Calculated properties

At the rev-vdW-DF2+SOC level, monoclinic Br4Ce6Cl2Ge3 (space group C2/m) shows a total magnetic moment per atom of 0.34 Bohr magnetons per atom.
At the r²SCAN+rVV10 level, the (11-20) surface of rhombohedral CoF6Rh (space group R-3) (7.4 Å film) shows a total magnetic moment per atom of 0.50 Bohr magnetons per atom.
At the PBEsol+D3(BJ) level, the (10-10) surface of hexagonal PdSnU (space group P63/mmc) (4.3 Å film) shows a total magnetic moment per atom of 1.00 Bohr magnetons per atom.
At the GGA-PBEsol level, the (010) surface of HfVO4 (space group P2/c) (15.3 Å film) shows a total magnetic moment per atom of 0.17 Bohr magnetons per atom.
At the HSE06 level, inverse trirutile Cr2WO6 (space group P42/mnm) (remark: not the ground state) shows a total magnetic moment per atom of 0.67 Bohr magnetons per atom.
At the r²SCAN+rVV10 level, tetragonal Fe3MnNi4 (space group I4/mmm) (remark: doubtful: it relaxed to a cell whose proportions differ from the given one's by over 8%) shows a total magnetic moment per atom of 1.92 Bohr magnetons per atom.
According to GGA-PBEsol, the (110) surface of tetragonal Co4Hf5Zr (space group P4/mmm) (8.9 Å film) has a total magnetic moment per atom of 0.00 Bohr magnetons per atom.
At the GGA-PBEsol level, the (100) surface of orthorhombic CoSi (space group Pnma) (10.6 Å film) shows a total magnetic moment per atom of 0.24 Bohr magnetons per atom.
At the GGA-PBEsol level, the (10-10) surface of hexagonal Co2Pd (space group P-62m) (7.8 Å film) shows a total magnetic moment per atom of 1.34 Bohr magnetons per atom.
At the LDA level, a (001) film of Cr2ZrS4 (about 11 Å thick (on the ordered crystal's own axes), with O for the outermost S) shows a total magnetic moment per atom of 0.63 Bohr magnetons per atom.
According to HISS, Ti4NiGe3 (space group I4/mcm) has a total magnetic moment per atom of 0.52 Bohr magnetons per atom.
At the r²SCAN level, the (10-11) surface of hexagonal Mn2Te3 (space group P63/mcm) (4.0 Å film) shows a total magnetic moment per atom of 1.60 Bohr magnetons per atom.